Calculated properties

According to rSCAN, cubic YGa₆ in Pm3̄m, cubic has a calculated electronic band gap of 0.00 eV.